Simulation summary

We ran GGA-PBEsol on a Re<sub>Al</sub> center in chalcopyrite copper aluminum ditelluride (1 in every 8 substituted) (remark: doubtful) and found that its computed widest gap near the Fermi level is 0.218 eV. When undoped CuAlTe2 (I-42d) is measured, the band gap is 2.06 eV (approximate). When Ti<sub>2</sub>Au [I4/mmm, no. 139] is calculated with GGA-PBEsol, the elastic Debye temperature is 310.0 K.